Calculated properties

aqueous cleavage of the Si-B bond of SiH2(OH)-BH3⁻ (a cluster model of boron-doped silicon) by OH⁻ with N(CH3)4⁺, with 3 extra waters treated explicitly, 1 mol L⁻¹ preassembled etchant, direct pathway involving no adduct by ωB97M-V/C-PCM//B3LYP-D4 (remark: this method missed its lab check) → Gibbs energy of the reactant complex relative to the separated reactants (25 °C) 4.6 kJ/mol, Gibbs energy of the first transition state relative to the separated reactants (H transfer, 25 °C) 147.2 kJ/mol, Gibbs energy of the intermediate relative to the separated reactants (with the bond whole, 25 °C) 63.9 kJ/mol, Gibbs energy of the second transition state relative to the separated reactants (Si-O forms, Si-B breaks and 2 H transfers, 25 °C) 117.4 kJ/mol, Gibbs energy of the product complex relative to the separated reactants (25 °C) -116.3 kJ/mol
a Ga vacancy near the interface of SiO2 on the polar faces of Al0.25Ga0.75N, 5.8 Å into the Al0.25Ga0.75N from interface 1, the metal face, (0001), of Al0.25Ga0.75N against SiO2, at a site bonded to 4 N, Fermi level at the VBM of Al0.25Ga0.75N, against α-Ga by r2SCAN (remark: one site in one model; the defect moves or rebonds away from this site; not checked against measurements) → formation energy (charge +2) 7.35 eV
the reaction SiI3OCH(CH2N(CH3)2)(CH3)* → SiI2OCH(CH2N(CH3)2)(CH3)* + I* on Ni/Si-terminated NiSi(010) (axes b < a < c) by r²SCAN+rVV10//rev-vdW-DF2 (remark: the same calculation in rev-vdW-DF2 missed its lab check; the surface itself rearranges; it probably has a faster way to split) → activation barrier from the adsorbed reactant 0.31 eV
polar orthorhombic ZrO₂ (space group Pca2_1) with 3.12% of the cations replaced by Ba and 3.12% by Mo, zero stress, single Zr₃₀BaMoO₆₄ SQS, single domain, axis 1 ∥ long axis, axis 3 ∥ P (fluorite reference) by HSE06 (remark: not checked against measurements) → piezoelectric constant d33,f of a clamped film (along c) -5.36 pm/V
an O vacancy near the interface of GeO2 on Ge(001), 0.9 Å into the amorphous GeO2 from interface 2, at a site bonded to 2 Ge by HSE06 (remark: one site in one model; one charge is only metastable; this method missed its lab check) → transition level above valence band of amorphous GeO2 (+2/0) 2.28 eV, transition level below conduction band of amorphous GeO2 (+2/0) 2.90 eV, transition level above valence band of Ge (+1/0) -1.72 eV, transition level below conduction band of Ge (+1/0) 2.38 eV, transition level above valence band of amorphous GeO2 (+1/0) 1.48 eV, transition level below conduction band of amorphous GeO2 (+1/0) 3.71 eV
reaction Al(EtCp)I* → AlI* + (EtCp)* on Al-terminated NiAl(100) by r²SCAN+rVV10//rev-vdW-DF2 (remark: this method puts whole depositions too far uphill; an adsorbate's ring lies on the surface, and has nearly left its metal) → reaction energy (each species adsorbed separately) -1.04 eV
bare α-quartz SiO₂(0001) reconstructed into surface Si–O–Si bridges, etch step (*O)SiF3 + Cl2(g) → *OCl + SiClF3(g) (Cl2 breaking the last Si-O back bond; once the site has reacted with 3 HF), cell area 1.44 nm² by r²SCAN+rVV10 (remark: one edge is a state of the slab's back) → highest occupied level of the slab (before the step, relative to vacuum) -8.59 eV, lowest unoccupied level of the slab (before the step, relative to vacuum) -2.35 eV, highest occupied level of the slab (after the step, with any gaseous product gone, relative to vacuum) -7.72 eV
c-In₂O₃, Mo(In)–Hᵢ pair, In site with 6 O ligands, mean bond length 2.19 Å, net spin moment 1 μB when the charge is +3 and 2 μB when it is +2 by HSE06 (remark: the pair isn't bound at some charges; from an extrapolated curve; such barriers missed their lab check, and real ones can be far lower) → classical capture barrier from the configuration-coordinate curves (electron capture at charge +3) 0.05 eV, Marcus capture barrier (electron capture at charge +3) 0.05 eV